Calculated properties

Calculations on B4NP2As [Pmm2] with GFN1-xTB (tight binding) yield a minimum optical phonon frequency ω_min at the Γ point (imaginary modes negative) of 148.4 1/cm.

Calculations on ZnSbI [Cmcm] with r2SCAN+D3(BJ) (remark: doubtful: two programs disagree under rVV10) yield a minimum optical phonon frequency ω_min at the Γ point (imaginary modes negative) of 26.25 1/cm.

Calculations on LiBiOSe [P4/nmm] (ε_biax = -1.5% in the (001) plane) with r2SCAN yield a minimum optical phonon frequency ω_min at the Γ point (imaginary modes negative) of 44.39 1/cm, a ⟨ε_∞⟩ of 7.668 and a static refractive index n(0) averaged over directions of 2.769.

Calculations on intermetallic SrAg2Ga [R-3m] (uniaxial strain ∥ [1-100]: +1.6%, transverse dimensions constant) with SevenNet-0 (machine-learned potential) yield a minimum optical phonon frequency ω_min at the Γ point (imaginary modes negative) of 53.11 1/cm.

With vdW-DF-cx, we obtain for PbFCl-type BaFCl (under +2.4% shear between [001] and [110]) a minimum optical phonon frequency ω_min at the Γ point (imaginary modes negative) of 81.39 1/cm.

With SevenNet-l3i5 (machine-learned potential), we obtain for the lead platinum oxide PbPtO4 [I41md] (lattice fixed to that of SnPtO4) a minimum optical phonon frequency ω_min at the Γ point (imaginary modes negative) of -144.8 1/cm.

Calculations on Ba2RuRhSn2 [P-4m2] (on the lattice of Ba2RuRhGe2) with PBEsol yield a minimum optical phonon frequency ω_min at the Γ point (imaginary modes negative) of 55.65 1/cm.

With HSE06, we obtain for intermetallic BaAuSn [P63/mmc] (under biaxial strain of +1.5% in the (11-20) plane, other dimensions fixed) a minimum optical phonon frequency ω_min at the Γ point (imaginary modes negative) of 29.82 1/cm.

Calculations on ZnCdSn2P3As [P1] (under biaxial strain of +2% in the (001) plane, other dimensions fixed) with HSE06 yield a minimum optical phonon frequency ω_min at the Γ point (imaginary modes negative) of 70.00 1/cm.

Calculations on Hf2TiSe6 [R-3] (-1.5% biaxial strain in the (0001) plane) with r2SCAN+D3(BJ) yield a minimum optical phonon frequency ω_min at the Γ point (imaginary modes negative) of 59.28 1/cm.

With PBEsol, we obtain for the hafnium silicide Hf2Si [I4/mcm] (+1% strain applied along the [110] axis) a minimum optical phonon frequency ω_min at the Γ point (imaginary modes negative) of 106.4 1/cm.

With rVV10, we obtain for Mo2S2SeTe [Cm] (ε_biax = +2% in the (100) plane) a minimum optical phonon frequency ω_min at the Γ point (imaginary modes negative) of 98.51 1/cm.

With r2SCAN, we obtain for the iron copper sulfide FeCu4S4 [I-42m] (+3% strain applied along the [001] axis) a minimum optical phonon frequency ω_min at the Γ point (imaginary modes negative) of 85.89 1/cm.

With SevenNet-0 (machine-learned potential), we obtain for intermetallic NbRh3Al2 [P4/mmm] a minimum optical phonon frequency ω_min at the Γ point (imaginary modes negative) of 76.53 1/cm.

Calculations on AgHg2BSe4 [I-4] (+0.8% biaxial strain in the (001) plane) with MACE-MPA-0 (machine-learned potential) yield a minimum optical phonon frequency ω_min at the Γ point (imaginary modes negative) of 23.81 1/cm.

Calculations on CaMgAsCl [R-3m] with MACE-MPA-0+D3(BJ) (machine-learned potential) yield a minimum optical phonon frequency ω_min at the Γ point (imaginary modes negative) of 67.96 1/cm.

With r2SCAN, we obtain for Ag2CuSiTe4 [I-42m] a minimum optical phonon frequency ω_min at the Γ point (imaginary modes negative) of 46.76 1/cm.

Calculations on the potassium indium hydride K2InH5 [P4/mmm] with HSE06 yield a minimum optical phonon frequency ω_min at the Γ point (imaginary modes negative) of 68.24 1/cm.

With PBEsol, we obtain for intermetallic Pd5Au2Cu [I4/mmm] a minimum optical phonon frequency ω_min at the Γ point (imaginary modes negative) of 64.17 1/cm, a phonon-limited in-plane resistivity ρ_ab at 300 K of 5.080 μΩ cm, a phonon-limited electrical resistivity ρ_c at 300 K of 6.308 μΩ cm, an electron-phonon mass enhancement parameter λ of 0.171 and a mean free path l_e of conduction electrons at 300 K of 19.22 nm.

With r2SCAN, we obtain for GaAl2B2P5 [R3m] a minimum optical phonon frequency ω_min at the Γ point (imaginary modes negative) of 75.49 1/cm.

Calculations on Cu2SnS2Se [Imm2] with r2SCAN yield a minimum optical phonon frequency ω_min at the Γ point (imaginary modes negative) of 64.40 1/cm, a κ_l,avg (300 K) of 4.304 W/m-K and an isotopically pure lattice thermal conductivity κ_pure at 300 K, averaged over x, y and z of 4.344 W/m-K.

Calculations on the magnesium hafnium nitride MgHfN2 [R-3m] with PBEsol yield a minimum optical phonon frequency ω_min at the Γ point (imaginary modes negative) of 163.5 1/cm.

With r2SCAN+D3(BJ), we obtain for 1T-PtS2 a minimum optical phonon frequency ω_min at the Γ point (imaginary modes negative) of 306.9 1/cm.

Calculations on the nickel silver antimonide Ni2AgSb [Fm-3m] with PBEsol yield a minimum optical phonon frequency ω_min at the Γ point (imaginary modes negative) of 139.7 1/cm.

Calculations on HfNbSe2Te2 [P-3m1] (lattice fixed to that of HfTiSe2Te2) with HSE06+D3(BJ) yield a minimum optical phonon frequency ω_min at the Γ point (imaginary modes negative) of 38.53 1/cm.

Calculations on Mg7Ga [Fm-3m] with SOGGA yield a minimum optical phonon frequency ω_min at the Γ point (imaginary modes negative) of 89.07 1/cm.

Calculations on intermetallic Hf4Co [I4/m] (external pressure of 6 GPa) with r2SCAN yield a minimum optical phonon frequency ω_min at the Γ point (imaginary modes negative) of 41.74 1/cm.

With rVV10, we obtain for SnZr3STe7 [P3m1] a minimum optical phonon frequency ω_min at the Γ point (imaginary modes negative) of 13.05 1/cm.

Calculations on the aluminum iron oxide AlFeO3 [Amm2] with r2SCAN (remark: not the ground state; doubtful) yield a minimum optical phonon frequency ω_min at the Γ point (imaginary modes negative) of 218.0 1/cm.

Calculations on In4PAsSb2 [R3m] with PET-OMat-S+D3(BJ) (machine-learned potential) (remark: metallic, and in good metals electrons carry most of the heat; the lattice part leaves out scattering by electrons, so may be too high) yield a minimum optical phonon frequency ω_min at the Γ point (imaginary modes negative) of 22.82 1/cm, a κ_l,avg (300 K) of 5.356 W/m-K, a lattice contribution to the thermal conductivity normal to the c axis at 300 K of 6.061 W/m-K, a κ_L,c(300 K) of 3.947 W/m-K and an isotopically pure lattice thermal conductivity κ_pure at 300 K, averaged over x, y and z of 5.367 W/m-K.

With HISS, we obtain for Rb2CrBr4 [I4/mmm] a minimum optical phonon frequency ω_min at the Γ point (imaginary modes negative) of 33.58 1/cm.

Calculations on L10 VPt (-1% strain applied along the [001] axis) with MEAM (force field) yield a minimum optical phonon frequency ω_min at the Γ point (imaginary modes negative) of 284.5 1/cm.